Computed values

Formula & Symmetry & System & lab value & Theory & Remark & Formation energy per atom [eV atom⁻¹] \\
\hline
C₂SiTi & No. 156 & - & - & PBEsol & - & -0.13 \\
Se₄TiZr & No. 164 & - & - & PBE & doubtful: it includes the strain energy of another functional's geometry & -1.23 \\
AsCs₂SeY & No. 187 & - & - & LDA & - & -0.70 \\
Cu2TlS2 & I4/mmm & - & - & PBE & - & -0.26 \\
O₃ScY & No. 161 & - & - & SevenNet-0 (machine-learned potential) & - & -3.57 \\
MoS₂Se₂V & No. 156 & - & - & PBE+D3(BJ) & - & -0.85 \\
Bi2Te3 & R-3m & - & formation enthalpy = -77.4 kJ/mol (298 K) & r2SCAN & doubtful: it includes the strain energy of another functional's geometry & -0.26 \\
IrMo₆Pt & No. 200 & - & - & PBE & - & -0.10 \\
NTc₂ & No. 194 & - & - & rVV10 & doubtful: it includes the strain energy of another functional's geometry & -0.14 \\
GaMn₃N & No. 221 & ferromagnetic order & - & PBEsol & - & -0.43 \\
KLiTe₂ & No. 194 & - & - & PBE & - & -0.69 \\
EuSn₃ & No. 123 & - & EuSn3 (AuCu3 type, Pm-3m): formation enthalpy = -50.48 kcal/mol & r2SCAN & - & -0.49 \\
Ta2MoC3 & I4/mmm & - & - & optB88-vdW & doubtful: it includes the strain energy of another functional's geometry & -0.44 \\
Ga7Sb4As3 & R3m & - & - & LDA & - & -0.18 \\
Hf₂NbSi₈Ti & No. 25 & - & - & MACE-MPA-0 (machine-learned potential) & - & -0.54 \\
Bi₂GeS₂Te₂ & No. 119 & - & - & PBE & doubtful: it includes the strain energy of another functional's geometry & -0.07 \\
BCo₄Y & No. 191 & ferromagnetic order & - & r2SCAN & doubtful: it includes the strain energy of another functional's geometry & -0.23 \\
FePdZn₂ & No. 123 & - & - & PBE & - & -0.21 \\
O₂Sb & No. 225 & - & Sb2O4 (phase not stated): formation enthalpy = -213 kcal/mol (298 K) & SevenNet-l3i5 (machine-learned potential) & - & -0.99 \\
BeCdSSe & No. 25 & - & - & LDA & - & -0.72 \\
Ga₃In₅Te₈ & No. 5 & - & - & PET-OMAD-S (machine-learned potential) & - & -0.23 \\
Cu₄Ga₃InO₈ & No. 164 & - & - & PBEsol & - & -1.31 \\
Ge₄Si₃Sn & No. 25 & - & - & PBE & - & 0.06 \\
Mg₂O₄Si & No. 55 & - & Mg2O4Si (Pnma): formation enthalpy = -520.02 kcal/mol (298.15 K) & TPSS & doubtful: it includes the strain energy of another functional's geometry & -2.78 \\
HfS₂ & No. 225 & - & - & SevenNet-l3i5 (machine-learned potential) & - & -1.31 \\
AlIn₆P₇ & No. 119 & - & - & PBE & doubtful: it includes the strain energy of another functional's geometry & -0.27 \\
S₄SnZn₃ & No. 6 & - & - & LDA & doubtful: it relaxed to a cell whose proportions differ from the given one's by over 8% & -0.60 \\
Br₂MoP₂V & No. 187 & - & - & LDA & - & -0.13 \\
Sn3Si5Ge8 & Cm & Cm order with 50% unlike pairs & - & revPBE & doubtful: it includes the strain energy of another functional's geometry & 0.08 \\
TaW3N4 & Pmm2 & - & - & PBEsol & - & -0.56 \\
Al₂GaInS₆ & No. 6 & - & - & MACE-MPA-0 (machine-learned potential) & - & -0.79 \\
Ge₄Se₂SnTe₃ & No. 8 & - & - & PET-MAD-S 1.6 (machine-learned potential) & - & -0.12 \\